crystal & case & method & remark & intrinsic atomic orbital (IAO) partial charge of S in charge state +2 [e] \\
\hline
V_O + S near the interface of a-SiO$_{2}$ on a-InGaZnO$_{4}$ (model 2) & 0.4 angstroms inside the SiO$_{2}$ (amorphous) from interface 1 & HSE & one site in one model; the defect moves or rebonds away from this site & 0.03 \\